{"compound": "polar orthorhombic ZrO₂", "system": "substitutional hydrogen on the oxygen site, 4a (0.13, 0.43, 0.36)", "method": "r²SCAN with HSE06 band edges", "remark": "further charges may be stable", "emission linewidth at 300 K for hole capture by the 0 charge state [eV]": 0.58}
{"compound": "rocksalt PrO (110) surface", "system": "terminated by PrO over PrO", "method": "r²SCAN", "specific surface energy [J/m^2]": 1.40}
{"compound": "Mn₃ZnC (100) surface", "space_group": "Pm3̄m, No. 221", "system": "terminated by MnZn over Mn₂C and, on the other side, terminated by Mn₂C over MnZn", "method": "r²SCAN", "mean surface excess energy per unit area [J/m^2]": 1.68, "mean tensile surface stress averaged over in-plane directions [N/m]": 1.6}
{"compound": "Co₂Al₅ (0001) surface", "space_group": "P6₃/mmc, No. 194", "system": "terminated by Al over 3 Al and, on the other side, terminated by 3 Al over Co₄Al₃", "method": "r²SCAN", "mean surface excess energy per unit area [J/m^2]": 1.61, "mean tensile surface stress averaged over in-plane directions [N/m]": 1.5}
{"compound": "Zn₄V₂O₉", "space_group": "P2₁, No. 4", "system": "vacant vanadium site, 2a (0.14, 0.17, 0.0)", "method": "HSE06", "remark": "further charges may be stable", "transition level ε(1+/0) measured from the VBM [eV]": 1.86, "transition level ε(1+/0) measured down from the CBM [eV]": 2.13, "transition level ε(0/1−) measured from the VBM [eV]": 2.20, "transition level ε(0/1−) measured down from the CBM [eV]": 1.79, "transition level ε(1−/3−) measured from the VBM [eV]": 2.32, "transition level ε(1−/3−) measured down from the CBM [eV]": 1.67}
{"compound": "La₃Y₁₃O₂₄ (001) surface", "space_group": "C2, No. 5", "system": "terminated by YO₂ over Y₂O, YO₂ and O, from the bulk band edges", "method": "HSE06", "E_vac − E_CBM [eV]": 0.59}
{"compound": "periclase (MgO)", "system": "chromium interstitial", "method": "DD-RSH-CAM", "transition level ε(3+/2+) measured from the VBM [eV]": 3.88, "transition level ε(3+/2+) measured down from the CBM [eV]": 4.69, "transition level ε(2+/1+) measured from the VBM [eV]": 5.60, "transition level ε(2+/1+) measured down from the CBM [eV]": 2.97, "transition level ε(1+/0) measured from the VBM [eV]": 7.38, "transition level ε(1+/0) measured down from the CBM [eV]": 1.18}
{"compound": "Te₃SeO₈ (101) surface", "space_group": "P1̄, No. 2", "system": "terminated by Te over O, from the bulk band edges", "method": "r²SCAN+rVV10", "ionization energy [eV]": 6.13}
{"compound": "Cs₂Ac₂ZrSe₆", "space_group": "C2/m, No. 12", "system": "substitutional fluorine on the selenium site, Wyckoff position 8j (0.21, 0.15, 0.69), chemical potential limit giving the lowest defect formation energy", "method": "r²SCAN+rVV10 with HSE06 band edges", "remark": "further charges may be stable", "formation energy in the +1 charge state with the Fermi level at the valence band maximum [eV]": -0.68, "formation energy in the 0 charge state with the Fermi level at the valence band maximum [eV]": 1.63}
{"compound": "CaLa2PtO6", "space_group": "P21/c", "system": "(10-1) surface, ending in O over O, O and La, from the bulk band edges", "method": "HSE06", "E_vac − E_CBM [eV]": 1.46}
{"compound": "kotoite-type Co₃(BO₃)₂ (010) surface", "system": "terminated by O over a half-occupied layer of B, 2 O and 3 Co, from the bulk band edges", "method": "r²SCAN+U", "ionization energy [eV]": 8.04}
{"compound": "LaMnSbO₆ (0001) surface", "space_group": "P312, No. 149", "system": "terminated by a half-occupied layer of La over 3 O, from the bulk band edges", "method": "HSE06", "E_vac − E_CBM [eV]": 1.27}